Simulation summary

According to PBEsol on HSE06 geometries, Ga on Al's site in alpha-Al2O3 (R-3c) (charge +1, spin 1/2, about C1 symmetry, nucleus: Al with 6 O at 1.82 to 2.00 Å, 1.85 Å from the atom with the most spin) (remark: the isotropic part lacks core polarization) has an isotropic ²⁷Al hyperfine coupling a of -16.4 MHz and an axial ²⁷Al hyperfine coupling b (A∥ = a + 2b) of 0.40 MHz.
At the DD-PBE0 on HSE06 geometries level, a chlorine substitutional on nitrogen in wurtzite AlN (P63mc) (charge +1, spin 1/2, about Cs symmetry, nucleus: Al with 4 N at 1.87 to 1.90 Å, 3.32 Å from the atom with the most spin) (remark: the isotropic part lacks core polarization) shows an isotropic ²⁷Al hyperfine coupling a of 41.7 MHz and an axial ²⁷Al hyperfine coupling b (A∥ = a + 2b) of 1.54 MHz.
At the PBEsol on HSE06 geometries level, a substitutional aluminum dopant neighboring a substitutional gold dopant in diamond cubic Si (Fd-3m) (charge -1, spin 1/2, about Cs symmetry, nucleus: Al with 3 Si at 2.43 to 2.44 Å and 1 Au at 2.53 Å, part of the defect, 3.77 Å from the atom with the most spin) (remark: the isotropic part lacks core polarization) shows an isotropic ²⁷Al hyperfine coupling a of -5.18 MHz and an axial ²⁷Al hyperfine coupling b (A∥ = a + 2b) of -0.91 MHz.